Nb replacing Hf paired with a vacant O site in monoclinic HfO2 (at the O site with 4 Hf neighbors (average distance 2.20 Å), spin moment 2 μB in the -1 charge state and 1 μB in the -2 charge state) was studied in HISS (remark: the host also self-traps holes; such values missed their lab check), where its vertical luminescence energy for valence-band hole capture, initial defect charge -2 equals 5.33 eV.
The Sc interstitial in Si-I (net magnetization 1 μB (q = +2), 2 μB (q = +1)) was studied in DD-r2SCAN (remark: the spin is unsure; such values missed their lab check), where its vertical transition energy for radiative electron capture, initial charge state +2 equals 0.60 eV, its E_opt (vertical), electron photoionization to the conduction band from charge +1 equals 0.72 eV, its vertical luminescence energy for valence-band hole capture, initial defect charge +1 equals 0.43 eV and its vertical absorption energy for exciting a valence band electron to the defect at charge +2 equals 0.55 eV.
The B interstitial in 4H-CSi (spin state with total moment 0 μB for defect charge +3 and 1 μB for defect charge +2, metastable form of the defect at charge +3) was studied in HISS (remark: such values missed their lab check), where its vertical transition energy for radiative electron capture, initial charge state +3 equals 2.09 eV, its E_opt (vertical), electron photoionization to the conduction band from charge +2 equals 3.23 eV, its vertical luminescence energy for valence-band hole capture, initial defect charge +2 equals 0.46 eV and its vertical absorption energy for exciting a valence band electron to the defect at charge +3 equals 1.59 eV.
Si replacing N in wurtzite AlN (P63mc, hexagonal) (spin state with total moment 0 μB for defect charge +5 and 1 μB for defect charge +4, metastable form of the defect at charge +4) was studied in HISS (remark: the same atoms are lower as another defect; it has rearranged away from the named sites; one charge is never the lowest (negative U); an unsure charge correction; such values missed their lab check), where its vertical transition energy for radiative electron capture, initial charge state +5 equals 2.50 eV, its E_opt (vertical), electron photoionization to the conduction band from charge +4 equals 6.40 eV, its vertical luminescence energy for valence-band hole capture, initial defect charge +4 equals 0.22 eV and its vertical absorption energy for exciting a valence band electron to the defect at charge +5 equals 4.12 eV.
Within DD-r2SCAN, Au replacing In in zinc-blende InP (F-43m, cubic) (net magnetization 1 μB (q = -1), 0 μB (q = -2)) (remark: such values missed their lab check) is found to have a vertical transition energy for radiative electron capture, initial charge state -1 of 0.44 eV, an E_opt (vertical), electron photoionization to the conduction band from charge -2 of 0.72 eV, a vertical luminescence energy for valence-band hole capture, initial defect charge -2 of 0.76 eV and a vertical absorption energy for exciting a valence band electron to the defect at charge -1 of 1.04 eV.
Within HSE06, Ga replacing Hf in ordered Hf0.5Zr0.5O2 (Pc, monoclinic) (spin state with total moment 2 μB for defect charge +1 and 1 μB for defect charge 0, metastable form of the defect at charge 0) (remark: the same atoms are lower as another defect; such energies were too low in their lab check) is found to have a vertical transition energy for radiative electron capture, initial charge state +1 of 3.72 eV.
Li on Ga's site in beta-Ga2O3 (C2/m) (on the Ga site with 4 O neighbours at a mean 1.84 Å, net spin 3 μB at charge +1 and 2 μB at charge 0, in a metastable form at charge 0) was studied in HISS (remark: the spin is unsure; the host also self-traps holes; such values missed their lab check), where its vertical luminescence energy for valence-band hole capture, initial defect charge 0 equals 0.34 eV and its vertical absorption energy for exciting a valence band electron to the defect at charge +1 equals 3.19 eV.
Ir replacing Si in β-N4Si3 (net magnetization 0 μB (q = +1), 1 μB (q = 0)) was studied in DD-r2SCAN (remark: such values missed their lab check), where its vertical transition energy for radiative electron capture, initial charge state +1 equals 4.09 eV, its E_opt (vertical), electron photoionization to the conduction band from charge 0 equals 5.67 eV, its vertical luminescence energy for valence-band hole capture, initial defect charge 0 equals 1.28 eV and its vertical absorption energy for exciting a valence band electron to the defect at charge +1 equals 2.87 eV.
Bi on Si's site in alpha-quartz SiO2 (P3221) (net spin 1 μB at charge 0 and 0 μB at charge -1) was studied in DD-r2SCAN (remark: such values missed their lab check), where its vertical transition energy for radiative electron capture, initial charge state 0 equals 4.17 eV, its E_opt (vertical), electron photoionization to the conduction band from charge -1 equals 7.20 eV, its vertical luminescence energy for valence-band hole capture, initial defect charge -1 equals 3.38 eV and its vertical absorption energy for exciting a valence band electron to the defect at charge 0 equals 6.41 eV.
A vacant Zr site in monoclinic O2Zr (P21/c, monoclinic) (net magnetization 1 μB (q = -3), 0 μB (q = -4)) was studied in DD-r2SCAN (remark: one charge is never the lowest (negative U); such values missed their lab check), where its vertical transition energy for radiative electron capture, initial charge state -3 equals 2.10 eV and its E_opt (vertical), electron photoionization to the conduction band from charge -4 equals 5.23 eV.
Interstitial Ge in zinc-blende Si0.5Ge0.5 (ordered alloy, total magnetic moment 1 μB for q = +1 and 0 μB for q = 0, metastable configuration for q = +1) was studied in HISS (remark: one charge is never the lowest (negative U); the same atoms are lower as another defect; such values missed their lab check), where its vertical transition energy for radiative electron capture, initial charge state +1 equals 0.62 eV and its vertical absorption energy for exciting a valence band electron to the defect at charge +1 equals 0.73 eV.
Ru replacing Al in α-Al2O3 (net magnetization 3 μB (q = +2), 2 μB (q = +1)) was studied in r²SCAN (remark: such energies were too low in their lab check), where its vertical transition energy for radiative electron capture, initial charge state +2 equals 5.22 eV, its E_opt (vertical), electron photoionization to the conduction band from charge +1 equals 7.07 eV, its vertical luminescence energy for valence-band hole capture, initial defect charge +1 equals 0.09 eV and its vertical absorption energy for exciting a valence band electron to the defect at charge +2 equals 1.93 eV.
Pd replacing Ga in wurtzite GaN (P63mc, hexagonal) (net magnetization 3 μB (q = 0), 2 μB (q = -1)) was studied in HSE06 (remark: such energies were too low in their lab check), where its vertical transition energy for radiative electron capture, initial charge state 0 equals 0.70 eV, its E_opt (vertical), electron photoionization to the conduction band from charge -1 equals 1.66 eV, its vertical luminescence energy for valence-band hole capture, initial defect charge -1 equals 1.55 eV and its vertical absorption energy for exciting a valence band electron to the defect at charge 0 equals 2.51 eV.
A substitutional Ir impurity in Ge-I (net magnetization 1 μB (q = 0), 0 μB (q = -1)) was studied in HSE06 (remark: the spin is unsure; such energies were too low in their lab check), where its vertical transition energy for radiative electron capture, initial charge state 0 equals 0.12 eV, its E_opt (vertical), electron photoionization to the conduction band from charge -1 equals 0.48 eV, its vertical luminescence energy for valence-band hole capture, initial defect charge -1 equals 0.31 eV and its vertical absorption energy for exciting a valence band electron to the defect at charge 0 equals 0.67 eV.